Simulation summary

formula & space group & system & theory & remark & result & experiment \\
\hline
F24In7MgSi4 & #215 & - & r²SCAN & - & volume 16.5 Å³/atom & - \\
hafnium pyrophosphate (HfP2O7) & #14 & - & r²SCAN & - & shear modulus 38 GPa; Young's modulus 83 GPa & - \\
yttrium rhodium oxide (YRhO3) & #62 & (100)-oriented surface & r2SCAN+rVV10 & - & surface energy 2.10 J/m2 & - \\
AsS4Y5 & #71 & neutral vacancy on the sulfur sublattice & r²SCAN & - & change of the net moment by a vacancy 0.00 μB & - \\
Nb5S2Se2 & #12 & - & r²SCAN & - & magnetic moment 0.00 μB/atom & - \\
intermetallic Hf2TcPd & #225 & oxygen in an interstitial position & r²SCAN & - & binding energy of one added O atom 3.04 eV; volume that one added O atom takes up 8.6 Å³; change of the cell's net moment with one O atom added 0.00 μB & - \\
Li3Ni4O8Sb & #2 & - & r2SCAN+U & - & density 5.70 g/cm³; energy above competing phases 36 meV/atom & - \\
Al2Mg2S2Se3 & #164 & - & G0W0 from r2SCAN & - & calculated band gap by G0W0 3.08 eV & - \\
BaMoO3 & P4/mmm & - & r2SCAN+U & - & formation energy -2.62 eV/atom & BaMoO3 (Pm-3m): formation enthalpy = -1234 kJ/mol \\
intermetallic Fe3Al2 & #43 & - & r²SCAN & - & volume 12.6 Å³/atom & - \\
La2MgO2Se2 & #115 & arsenic incorporated on the selenium sublattice & the study of a defect (r2SCAN, against HSE06's band edges) & - & defect's formation energy in mid-gap, under the growth that favours it 0.87 eV & - \\
ordered BeSiSb0.0625As0.9375P & #1 & - & r2SCANh & - & calculated band gap with spin-orbit coupling 1.69 eV; density 3.40 g/cm³; energy above competing phases 11 meV/atom & - \\
AuSi31 & Cm & - & r2SCANh & - & density 2.76 g/cm³; energy above competing phases 69 meV/atom & - \\
intermetallic Zr2Ir & #140 & - & r²SCAN & - & elongation of the equilibrium shape 1.04; flatness of the equilibrium shape 1; share of the equilibrium shape on its main form of face 35 %; mean surface energy of the equilibrium shape 1.91 J/m²; formation energy of a 5 nm particle -0.431 eV per atom; sphericity of the equilibrium shape 0.97 & - \\
intermetallic LaMg4Rh2 & #136 & - & r²SCAN & - & density 5.11 g/cm³; energy above competing phases 16 meV/atom; cohesive energy 3.54 eV/atom; states at Fermi level 0.36 per eV per atom & - \\
spinel CuIr2S4 & - & - & r2SCAN+rVV10 & - & shear modulus 51 GPa; Young's modulus 135 GPa & - \\
digadolinium carbide (Gd2C) & #166 & - & r2SCAN+rVV10 & - & volume 23.2 Å³/atom & - \\
rocksalt lead polonide & - & - & HSE & without spin-orbit coupling & calculated band gap 0.67 eV & - \\
Ba2InSbTe5 & #62 & - & r²SCAN & - & magnetic moment 0.00 μB/atom & - \\
Ag2GeHgSe2Te2 & #5 & - & HSE06+D3 & - & calculated band gap 0.64 eV & - \\
ordered Cd0.2Zn0.8S & #36 & neutral vacancy on the sulfur sublattice, sulfur-rich environment & r²SCAN & - & formation energy 3.10 eV & - \\
Zr4Co2In5 & P2/m & (10-1) surface & r²SCAN & - & surface energy 1.16 J/m2 & - \\
calcium lanthanum nitride (CaLaN4) & #123 & - & r²SCAN & - & magnetic moment 0.00 μB/atom & - \\
B2 TiCo & Pm-3m & (111) surface & the study of a molecule's splitting in DFT (r2SCAN, on a path from the gas that only a learned potential relaxed) & on (111) & barrier to splitting gaseous NH3 in r2SCAN 0.00 eV & - \\
MnCo2 & P-3m1 & interstitial O & r²SCAN & - & binding energy of one added O atom 0.81 eV; volume that one added O atom takes up 11.6 Å³; change of the cell's net moment with one O atom added 1.26 μB & - \\
cubic strontium stannate(110) slab & #221 & - & r²SCAN & - & surface energy 1.40 J/m2 & - \\
BiFe4H4Li12O32P7 & #1 & - & r2SCAN+U & - & formation energy -2.21 eV/atom & - \\
ZnFeSi2O6 & C2/c & - & r2SCAN+rVV10 & - & calculated band gap 0.91 eV & - \\
AgO8SbW2 & #12 & - & r2SCAN+rVV10 & - & volume 13.2 Å³/atom & - \\
CeCuGe2 & Cmcm & (111) surface & r²SCAN & - & surface energy 1.02 J/m2 & - \\
dysprosium bismuth selenide (DyBiSe3) & #62 & - & r2SCAN+rVV10 & - & bulk modulus 52 GPa & - \\
WOs3 & P63/mmc & - & r²SCAN & - & shear modulus 233 GPa; Young's modulus 586 GPa & - \\